DFT results

Task: estimate the transition-state theory on r²SCAN+rVV10 (no better than guessing on published processes) result for the initial uptake of tricarbonyl(2,3-dimethylbutadiene)ruthenium with no inhibitor on bare Ru(0001) versus hydroxylated monoclinic ZrO2(-111), with 4.5 bridging OH per nm² (precursor at 10 Pa) (remark: this method missed its lab check on sticking probabilities; first steps on ideal surfaces, not a film's selectivity; the limits are for a further step that takes 1 s or no time; this approach missed its lab check on selectivity; uptake on Ru(0001) may be too high).
Answer: lower limit of log10 of the uptake rate on Ru(0001) over that on ZrO2 (150 °C) 7.3, lower limit of log10 of the uptake rate on Ru(0001) over that on ZrO2 (250 °C) 7.3, lower limit of log10 of the uptake rate on Ru(0001) over that on ZrO2 (350 °C) 7.3, upper limit of log10 of the uptake rate on Ru(0001) over that on ZrO2 (150 °C) 10.9, upper limit of log10 of the uptake rate on Ru(0001) over that on ZrO2 (250 °C) 11.2 and upper limit of log10 of the uptake rate on Ru(0001) over that on ZrO2 (350 °C) 10.3